Calculated properties

| Formula | System | Method | Remark | Result |
|---|---|---|---|---|
| interstitial O near the interface of amorphous HfO2 on amorphous In3GaZn2O8 | 5.8 Å into the amorphous In3GaZn2O8 from interface 2, bonded to 1 O at charge +2, bonded to 1 Ga + 2 In + 1 Zn at charge -2 | r2SCAN | one site in one model; a metastable level in HSE06; the glass itself may hold the carrier; the defect moves or rebonds away from this site; the same calculation in HSE06 missed its lab check | 0/-1 CTL referenced to the VBM of amorphous In3GaZn2O8 0.84 eV |
| W_In-H complex near the a-Al2O3/a-In3GaZn2O8 interface | 0.3 angstroms inside the In3GaZn2O8 (amorphous) from interface 1 | HSE06 | one site in one model; one charge is only metastable; the glass itself may hold the carrier; this method missed its lab check | +4/+3 CTL referenced to the VBM of amorphous In3GaZn2O8 2.51 eV; +4/+2 CTL referenced to the VBM of amorphous In3GaZn2O8 2.37 eV |